Simulation summary

Calculations on Ta$_{3}$Ge [I$\bar{4}$] (-1.5% biaxial strain in the (001) plane) with GGA-PBEsol yield a mean atomic volume of 16.7 Å3/atom.
Calculations on K$_{2}$LiScBr$_{6}$ [I4/m] (+1.5% biaxial strain in the (001) plane) with HSE06 hybrid DFT yield a unit-cell edge length a of 7.511 Å, a lattice constant c of 10.85 Å, a density of 3.308 g/cm³, a mean nearest-neighbor separation of 2.819 Å, a shortest Br–X distance (X in the first shell) of 2.651 Å and a largest Br–ligand distance in the first coordination shell of 2.778 Å.
Calculations on C20H16Br4FeS8Se8 [P-1] (-1% uniaxial strain along [010]) with rVV10 yield a calculated band gap of 0.00 eV.
Calculations on CdCu2O3 [Pmmn] with MS0 (remark: doubtful: it includes the strain energy of another functional's geometry) yield a formation enthalpy of -0.77 eV per atom.